First-principles data

formula & symmetry & method & ΔEf [eV per atom] \\
\hline
tetragonal RbAgO & I4/mmm, no. 139 & r²SCAN & -0.86 \\
Tm4Ni3Ga & Pmm2 & r²SCAN & -0.52 \\
TiGaSi & Cmcm & r²SCAN & -0.51 \\
rhombohedral BiAlO3 & R3c & r2SCAN+rVV10 & -2.35 \\
orthorhombic La5Ge6 & Cmmm, no. 65 & r²SCAN & -0.88 \\
triclinic PuPS4 & P-1, no. 2 & r2SCAN+rVV10 & -1.09 \\
monoclinic Ag3V4O12 & P2/c, no. 13 & r²SCAN & -1.90 \\
YAu3(NO2)4(NO3)16 & P-1 & HSE06+D3 & -0.27 \\
orthorhombic InClF2 & Imma, no. 74 & r2SCAN+rVV10 & -2.32 \\
rhombohedral Mg2SeS & R-3m, no. 166 & HSE06 & -1.48 \\
orthorhombic LaYCu3 & Cmcm, no. 63 & r²SCAN & -0.19 \\
LiTiO(AsO4) & Pnma & r2SCAN+rVV10 & -2.38 \\